LDA gives cubic Mo6NiRh (space group Pm-3) (-1% biaxial strain in the (110) plane) a DOS near E_F (about ±0.2 eV) of 1.229 states/eV per atom.
rSCAN predicts that trigonal Co2RuSi6 (space group P-3m1) has a DOS near E_F (about ±0.2 eV) of 0.323 states/eV per atom.